Simulation summary

Formula & Space group & System & Functional & Remark & Specific surface energy [J/m2] \\
\hline
Co$_{2}$AgSn$_{4}$ & R-3m & (10-11) face, 10.7 Å film & DFT (LDA) & doubtful: it includes the strain energy of another functional's geometry & 1.2 \\
Sc$_{2}$ZrGa$_{2}$ & P4/mbm & (101) face, 12.3 Å film & DFT-HSE06 & doubtful: it includes the strain energy of another functional's geometry & 1.5 \\
WRuNi$_{2}$ & I-4m2 & (100) face, 5.5 Å film & DFT-HSE06 & doubtful: it includes the strain energy of another functional's geometry & 3.2 \\
Ti$_{2}$NbAl$_{3}$ & Cmmm & (100) face, 9.9 Å film & optB86b-vdW & doubtful: it includes the strain energy of another functional's geometry & 1.9 \\
B-Ta$_{2}$O$_{5}$ & - & (001) face, 8.0 Å film & SG4 & doubtful: it includes the strain energy of another functional's geometry & 1.6 \\
SrTe$_{2}$ & I4/mcm & (100) face, 13.8 Å film & DFT-r2SCAN & - & 0.4 \\
Pb$_{3}$S$_{2}$Se & Immm & (100) face, 10.5 Å film & DFT-r2SCAN & - & 0.5 \\
Bi$_{3}$AsSe$_{2}$ & C2/c & (010) face, 13.8 Å film & PET-OMat-S (machine-learned potential) & - & 0.2 \\
LaYCu$_{2}$O$_{4}$ & P-3m1 & (11-20) face, 3.7 Å film & HISS+SOC & doubtful: it includes the strain energy of another functional's geometry & 0.7 \\
HfZr$_{2}$Rh$_{2}$NiAl$_{3}$ & Amm2 & (010) face, 12.1 Å film & DFT-HSE06 & doubtful: it includes the strain energy of another functional's geometry & 2.2 \\
Ca$_{2}$CdSb$_{2}$ & Pnma & (010) face, 9.2 Å film & DFT-r2SCAN & - & 0.8 \\
PdTl$_{2}$Br$_{2}$Cl$_{4}$ & I4/mmm & (100) face, 10.4 Å film & DFT-HSE06 & - & 0.1 \\
double perovskite Sr$_{2}$LuBiO$_{6}$ & - & (010) face, 5.9 Å film & HSE12s+SOC & doubtful: it includes the strain energy of another functional's geometry & 1.1 \\
In$_{2}$AsSb & Pmc2$_{1}$ & (110) face, 7.7 Å film & r2SCAN+SOC & doubtful: it includes the strain energy of another functional's geometry & 0.4 \\
SrNiCuSi & R3m & (11-20) surface, 10.1 Å film & optPBE-vdW & doubtful: it includes the strain energy of another functional's geometry & 1.1 \\
Ni$_{2}$CuAl$_{2}$ & P3m1 & (11-20) face, 4.0 Å film & vdW-DF2 & doubtful: it includes the strain energy of another functional's geometry & 1.3 \\
CoPd$_{2}$ & Immm & (110) face, 10.9 Å film & DFT-PBEsol & - & 1.8 \\
Ta$_{5}$Rh & Cmmm & (010) face, 13.6 Å film & DFT-PBEsol & - & 3.0 \\
VMo$_{4}$ & C2/m & (001) face, 5.3 Å film & r2SCAN+SOC & - & 3.3 \\
PdSnS & Pca2$_{1}$ & (010) face, 6.1 Å film & SCAN+rVV10 & - & 1.2 \\
MgTaGe & P4/nmm & (100) face, 11.9 Å film & DFT-PBEsol & - & 1.8 \\
Hf2TaMoSi2 & Pmc21 & (110) surface, 9.7 Å film & SevenNet-l3i5 (machine-learned potential) & - & 2.4 \\
Nb$_{5}$VW$_{4}$ & P4/mmm & (101) face, 6.3 Å film & DFT-PBEsol & - & 3.5 \\
MgPd$_{2}$ & Pnma & (001) face, 12.2 Å film & DFT-r2SCAN & - & 1.5 \\